MnNaRb2O4 [P21/m], (010) surface, 14.9 Å film by HSEsol -> electron affinity χ 2.1 eV
Cd2ZnSeTe2 [Cm], (010) surface, 8.8 Å film by hybrid DFT (HSE06) -> electron affinity χ 3.6 eV
Hg3STe2 [Cmc21], (100) surface, 6.7 Å film by DFT (LDA) -> electron affinity χ 4.1 eV
HgIn6Te4 [P-1], (110) surface, 8.1 Å film by r2SCAN+SOC -> electron affinity χ 4.0 eV
Rb5H3Cl2 [C2/m], (100) surface, 6.2 Å film by r2SCAN+D3(BJ)-ATM+SOC -> electron affinity χ 0.9 eV
ZnCaSi [P63/mmc], (11-20) surface, 10.4 Å film by DFT-PBEsol -> electron affinity χ 3.8 eV
W2Ta2O11 [R-3m], sheet, 2 layers by DFT-PBEsol -> electron affinity χ 6.0 eV
TiHf2S4Se2, sheet by hybrid DFT (HSE06) -> electron affinity χ 5.2 eV
Zn3CdTe4 [R3m], (11-20) surface, 10.9 Å film by HISS -> electron affinity χ 3.3 eV
cesium tribromide (CsBr3) [Pnma], (010) surface, 13.1 Å film by DFT-PBEsol -> electron affinity χ 3.8 eV
La2RbCsO4 [P-6m2], (11-20) surface, 3.7 Å film by DFT-PBEsol -> electron affinity χ 1.0 eV
Rb2TeO2F4 [I4/m], (101) surface, 10.2 Å film by DFT-PBEsol -> electron affinity χ 3.1 eV
CuYMgP2 [P3m1], (11-20) surface, 4.0 Å film by hybrid DFT (HSE06) -> electron affinity χ 2.6 eV
Al2WO6 [P-31m], (11-20) surface, 9.5 Å film by DFT (r2SCAN) -> electron affinity χ 4.9 eV
Cd3MgS2Te2 [Cm], (010) surface, 6.5 Å film by DFT (r2SCAN) -> electron affinity χ 3.6 eV
CuFrAs [C2/m], (110) surface, 11.9 Å film by r2SCAN+SOC -> electron affinity χ 3.7 eV
BaPdO3 [P63mc], (10-10) surface, 14.7 Å film by hybrid DFT (HSE06) -> electron affinity χ 1.7 eV
AlB2N2P [I-4m2], (100) surface, 7.4 Å film by r2SCAN+D3(BJ)-ATM -> electron affinity χ 4.1 eV
RhSbS3, sheet by optPBE-vdW -> electron affinity χ 4.9 eV
SrCuP [P-6m2], (11-20) surface, 14.1 Å film by DFT (r2SCAN) -> electron affinity χ 2.9 eV
Mo5Se8Te2, sheet by DFT (LDA) -> electron affinity χ 4.0 eV
chalcopyrite AlGaAs2, (110) surface, 6.0 Å film by HISS+SOC -> electron affinity χ 4.8 eV
Pb4SSe2Te [C2/m], (001) surface, 21.3 Å film by DFT-PBEsol -> electron affinity χ 4.6 eV
calcium hafnate (CaHfO3) [R-3], (11-20) surface, 11.0 Å film by DFT (r2SCAN) -> electron affinity χ 1.9 eV